Simulation summary

PET-OMat-S (machine-learned potential) predicts that neutral Se on the W site in orthorhombic WVS3Se (No. 44) (pure-element reservoirs, 24-atom supercell) (remark: doubtful: it includes the strain energy of another functional's geometry) has a formation energy of 5.9 eV.
SevenNet-l3i5 (machine-learned potential) gives a neutral Ti monovacancy (site 3 of 3) in orthorhombic Ti3Pd4Al (No. 51) (pure-element reservoirs, 32-atom supercell) a formation energy of 1.3 eV.
SevenNet-0+D3(BJ) (machine-learned potential) gives a neutral F monovacancy in trigonal CsNaPbF6 (No. 149) (pure-element reservoirs, 27-atom supercell) a formation energy of 2.6 eV.
r²SCAN gives neutral Ni on the Zr site in tetragonal ZrNi5As (No. 123) (pure-element reservoirs, 28-atom supercell) a formation energy of 2.1 eV.